First-principles data

Formula	Symmetry	System	Functional	Remark	Result
N vacancy close to the interface between SiO<sub>2</sub> and the underlying Si<sub>3</sub>N<sub>4</sub>	-	within non-crystalline Si<sub>3</sub>N<sub>4</sub>, 1.8 Å from interface no. 1	r2SCAN	one site in one model; the defect moves or rebonds away from this site; the same calculation in HSE06 missed its lab check	+1/-1 trap level above the valence band edge of amorphous Si<sub>3</sub>N<sub>4</sub> 1.75 eV
non-crystalline In–Ga–Zn oxide with [In]:[Ga]:[Zn] = 5:1:3	-	Ga atom (neighbours O at 1.80, 1.85, 1.87 and 1.89 Å; nearest metal Ga at 3.25 Å; 2.45 Å from the defect) at interstitial H (charge +1; as a hydroxyl; nearest metals In at 2.5 Å, Ga at 2.5 Å, Zn at 2.9 Å, In at 2.9 Å and In at 3.1 Å)	LAK on r2SCAN geometries	such values missed their lab check; a learned potential made the glass; includes a lasting rearrangement of the glass	⁷¹Ga NMR quadrupolar coupling parameter C_Q -15.5 MHz; asymmetry parameter of the nuclear quadrupole interaction 0.65
Ag at the Σ13 (31-40)[0001] symmetric tilt grain boundary in hcp Ru	-	one solute atom per 0.83 nm²	r2SCAN	this method missed its lab check	ΔE<sub>seg</sub> for the most stable segregation site, bulk Ru substitutional reference (negative = attractive) -1.22 eV
non-crystalline In–Ga–Zn oxide with [In]:[Ga]:[Zn] = 1:1:2	-	O atom (neighbours Ga at 1.87 Å (which has 3 O), Ga at 1.88 Å (4 O), In at 2.08 Å (4 O); 3.0 Å from the defect) at an O vacancy holding one H (charge 0; as H on metal; the missing O was bonded to 2 Ga and 1 Zn; nearest metals Ga at 1.5 Å, Zn at 2.0 Å, In at 3.0 Å, Zn at 3.2 Å and Zn at 3.3 Å)	LAK on r2SCAN geometries	a learned potential made the glass; this form is never the stable one in HSE06	s-like net spin within the atom's PAW radius 0.009 electrons; p spin population ρ<sub>p</sub> inside the atom's PAW sphere 0.048 electrons
W diffusion along the Σ3 (112)[1-10] symmetric tilt grain boundary in fcc Rh	-	-	PBEsol	the same calculation in r2SCAN missed its lab check	ΔE<sub>seg</sub> (reference: most stable solute site in bulk Rh, negative = segregation favored) -0.07 eV
amorphous In-Ga oxide (In:Ga = 3:1)	-	O atom (bonded to 2 In and 1 Ga; 2.52 Å from the defect) at interstitial H (charge -1; as a hydroxyl; nearest metals Ga at 2.3 Å, In at 2.4 Å, Ga at 2.6 Å, In at 2.6 Å and In at 3.4 Å)	LAK on r2SCAN geometries	such values missed their lab check; a learned potential made the glass; it may ionize in a larger cell; metals trap two of the electrons, and in HSE06 such forms are almost never as stable as charge +1	NQCC C_Q for ¹⁷O 5.37 MHz
amorphous Co<sub>65</sub>Ti<sub>35</sub> (a-Co<sub>65</sub>Ti<sub>35</sub>)	-	quenched melt, initial moments set parallel	PBEsol	a learned potential made the glass	average absolute atomic magnetic moment 0.30 μB; maximum absolute atomic magnetic moment 1.36 μB
zinc blende Al<sub>0.75</sub>Sc<sub>0.25</sub>N co-doped with 4.17% Mg and 4.17% Zr on the cation sites	-	fully relaxed, single Al<sub>32</sub>Sc<sub>12</sub>Zr<sub>2</sub>Mg<sub>2</sub>N<sub>48</sub> SQS	HSE06 on r2SCAN+rVV10 geometries	not checked against measurements	energy difference from the wurtzite phase, E − E<sub>wurtzite</sub> 120.3 meV per formula unit
non-crystalline In–Ga–Zn oxide with [In]:[Ga]:[Zn] = 2:1:3	-	Ga atom (bonded to 4 O; 3.68 Å from the defect) at an O vacancy (charge +2; the missing O was bonded to 1 In, 1 Ga and 2 Zn; nearest metals Zn at 2.2 Å, Ga at 2.3 Å, Zn at 2.4 Å, In at 2.6 Å and Zn at 3.4 Å)	LAK on r2SCAN geometries	such values missed their lab check; a learned potential made the glass	⁷¹Ga NMR quadrupolar coupling parameter C_Q 19.6 MHz
initially clean ZrN(100) after adsorption of 19.1 O atoms per nm²	-	surface area of 0.84 nm² per cell	r2SCAN+rVV10	a rebuilt layer, which a real surface needn't reach; from a provisional projection; the slab may be too thin	⟨ICOHP⟩ of O–Zr bonds, added O bound to 3 Zr -4.56 eV; ⟨ICOBI⟩(O–Zr), added O, CN_Zr = 3 0.60
a-InZnO (In:Zn = 5:1)	-	O atom (neighbours Zn at 1.98 Å (which has 5 O), Zn at 2.02 Å (4 O), In at 2.11 Å (6 O), In at 2.40 Å (6 O)), sample 7, generated by quenching, no defect introduced	HSE06 ΔSCF on r2SCAN geometries	not checked against measurements; a learned potential made the glass	O 1s binding energy relative to the average for oxygen in the defect-free film -0.20 eV
SiO2 on 4H-SiC(11-20)	-	Si atom (bonded to 3 O at 1.61 to 1.65 Å and 1 C at 1.82 Å; 1.3 Å from the defect's centre; 0.4 Å into the amorphous SiO2 from the interface) at a Si vacancy (charge -2; 0.7 Å into the 4H-SiC from the interface) in a stack	HSE06 ΔSCF	atoms' shifts narrowly missed their lab check; one small model of the interface; atoms move off their sites; not converged with the cell's size; the frozen core made Si's shifts 12% too large in test molecules; includes this model's interface dipole	Si 2p binding energy shift with respect to the average in the interior of defect-free 4H-SiC 0.41 eV
β-ZrF<sub>4</sub>(100) with one extra ZrF<sub>4</sub> unit	-	ligand transfer F* + TiCl4 → Cl* + TiFCl3, which hands Cl to the added Zr atom (originally bonded to 6 F; already with 2 Cl in place of as many F), surface area of 1.54 nm² per cell	r2SCAN+rVV10	not checked against measurements; other bonds change too	reaction energy from the separated reactants to the separated products 0.13 eV; energy to desorb the gaseous product 0.46 eV
non-crystalline In–Ga–Zn oxide with [In]:[Ga]:[Zn] = 3:2:1	-	O atom (bonded to 2 In and 1 Ga; 2.63 Å from the defect) at an O vacancy with one H 6.8 Å away (charge +1; as H on metal; the missing O was bonded to 2 In, 1 Ga and 1 Zn; the metals nearest to the vacant site are Zn at 1.9 Å, In at 1.9 Å, Ga at 2.3 Å, In at 2.5 Å and In at 3.4 Å)	HSE06 on r2SCAN geometries	such values missed their lab check; a learned potential made the glass; includes a lasting rearrangement of the glass	NQCC C_Q for ¹⁷O 5.50 MHz
monoclinic HfO2	P21/c	Ca on Hf's site next to W on Hf's site, in its lowest form at each charge	DD-r2SCAN	not checked against measurements	(0/-) CTL above the VBM 3.68 eV; ∂(ε(0/-1) − E<sub>VBM</sub>)/∂P 13 meV/GPa; pressure coefficient of the (0/-1) transition level relative to the conduction band, as depth below the CBM -5 meV/GPa
a parallel bilayer of Sb2Te3 with its upper layer shifted 1/6 of the cell's long diagonal from AbCaB BcAbC stacking	-	sites lettered from the bottom, anions in capitals, AbCaB CaBcA is at 1/3	r2SCAN+rVV10	not checked against measurements	energy relative to AbCaB CaBcA stacking 91.16 meV per unit cell; perpendicular distance between facing atomic planes of neighbouring layers 3.597 Å
a-InGaO (In:Ga = 2:1)	-	O atom (neighbours In at 2.14 Å (which has 6 O), In at 2.16 Å (5 O), In at 2.17 Å (6 O), In at 2.27 Å (5 O); 2.53 Å from the defect) at an O vacancy holding two H (charge 0; as two H on metals; the missing O was bonded to 1 In and 2 Ga; nearest metals Ga at 2.0 Å, Ga at 2.1 Å, In at 2.4 Å, In at 2.9 Å and Ga at 3.6 Å)	HSE06 ΔSCF on r2SCAN geometries	not checked against measurements; a learned potential made the glass	O 1s binding energy relative to the average for oxygen in the defect-free film -0.02 eV
the reaction Co(CH2CHCH2)(CO)3(g) + 9/2 O2(g) → Co(s) + 6 CO2(g) + 5/2 H2(g)	-	-	optB88-vdW//rev-vdW-DF2	this method missed its lab check, putting depositions too far uphill	reaction energy (electronic) -18.97 eV; reaction free energy at 200 °C with each gas at 1 bar -20.61 eV; reaction free energy at 300 °C with each gas at 1 bar -20.90 eV; reaction free energy at 400 °C with each gas at 1 bar -21.18 eV
third transition state in the aqueous cleavage of the Si-O bond of Si(OSiH3)(OH)2-OH (a cluster model of SiO2) by F⁻ with NH4⁺	-	3 further explicit waters, etchant at 1 mol/L, its parts already together, associative path; at this point: Si-O breaks and H transfer	ωB97M-V/SMD//B3LYP-D4	-	Wiberg bond order (WBO) of the silicon–oxygen bond to the leaving group 0.25; IAO charge on the central Si atom 1.93 e; q<sub>IAO</sub>(leaving O) -0.74 e
(0001) surface of β-Si<sub>3</sub>N<sub>4</sub> with NH<sub>2</sub> and NH coverages of 6.0 and 6.0 nm⁻²	-	Si atom (in C4H13N2Si; bonded to H and 2 N, and to N of the surface) of the adsorbed product of the step N-SiH2(NEt2)* + NH2 → N-SiH(NH2)(NEt2)* + H (earlier: SiH2(NEt2)2 binds at N-H and loses NEt2 as HNEt2), 0.67 nm⁻² coverage	HSE06 ΔSCF on r2SCAN+rVV10 geometries	its lab check passed, but had no case like this; the product may have lower forms	Si 2p3/2 binding energy (referenced to the vacuum level of the adsorbate-free surface, calibrated to one measured line) 105.13 eV; Si 2p3/2 BE shift from the substrate signal 0.45 eV
sublimation 1/2 In2(C2H6NO)2(Et)4(s) → InC6H16NO(g) (C2H6NO has SMILES NCC[O-])	-	molecular crystal, space group P21/c, Z = 2 in the primitive cell, hypothetical structure based on the Al analogue	rev-vdW-DF2	this method missed its lab check on differences between like compounds; probably too high, as the crystal has no thermal expansion or disorder	solid-to-vapor entropy change at 1 bar and 298 K 218 J/(mol K)
single N<sub>2</sub> molecule on suspended graphene with a two-atom vacancy surrounded by 4 N dopants substituting the rim carbons	-	TS geometry for crossing the membrane	r2SCAN+rVV10	the gas bonds to the opening on its way, and may stay there; the molecule splits and forms again on the way	highest harmonic wavenumber of the guest with the sheet frozen 970 cm-1; wavenumber of the guest's 2nd highest vibration in the harmonic approximation (sheet immobilised) 895 cm-1; 3rd highest guest harmonic frequency in the rigid-membrane approximation 612 cm-1; harmonic vibrational wavenumber ν̃ of the guest, 4th highest mode, host atoms frozen 488 cm-1; harmonic vibrational wavenumber ν̃ of the guest, 5th highest mode, host atoms frozen 348 cm-1; ν<sub>imag</sub> along the path (sheet atoms frozen) 321 cm-1
zinc blende ZnS	-	vacancy–vacancy defect pair (Vac<sub>S</sub>–Vac<sub>Zn</sub>), charge -2, atom: Zn with 4 S at 2.26 to 2.38 Å, 3.7 Å from the defect	r2SCAN ΔSCF	such values missed their lab check, which had only other elements	change in zinc 2p binding energy from its perfect-crystal value -0.92 eV; Zn 2p initial-state CLS vs. defect-free bulk -0.91 eV; final-state contribution to the Zn 2p core-level shift relative to the perfect crystal -0.01 eV
bare (1-102)-oriented α-Al<sub>2</sub>O<sub>3</sub> substrate	-	ordered monolayer of the carboxylic acid C19H38O2 (R-COOH → RCOO* + H*, R = octadecyl, H* on a surface anion), molecular coverage 4.11 nm⁻², 1 per periodic cell	rev-vdW-DF2	not checked against measurements	average reaction energy per adsorbate (uncoated surface and gas as reference, negative = favourable) -4.47 eV; ΔE<sub>rxn</sub> per unit area (vs uncoated surface + gas, negative if exothermic) -18.3 eV/nm²